Sc2FePt (P4/mmm) was studied in mBEEF, where its density of states within about 0.2 eV of the Fermi level equals 0.223 states/eV per atom.